Calculated properties

Crystal & Symmetry & System & Method & Result \\
\hline
1T-HfSe2 & P-3m1 & atomically thin sheet, 1 ML & r2SCAN+D3(BJ) & electron effective mass m* 0.36 mₑ \\
Hf2PdPt3 & P4mm & - & r²SCAN & formation energy -1.06 eV/atom \\